DFT results

We ran hybrid DFT (HSE06) on the (100) surface of SrRu2SiP in I4mm (6.2 Å film) and found that its E_vac − E_F is 3.9 eV. We ran DFT (r2SCAN) on TiMn2Pt3 in Cmmm (remark: not the ground state; doubtful; without LO-TO splitting) and found that its top zone-centre optical mode is 278 cm-1. We ran PET-MAD-S 1.6 (machine-learned potential) on the (110) surface of rock-salt ScSe in Fm-3m (3.8 Å film) and found that its surface energy γ is 0.9 J m⁻². We ran hybrid DFT (HSE06) on Co₅Pd₃ in P3m1 and found that its theoretical energy band gap is 0.0 eV.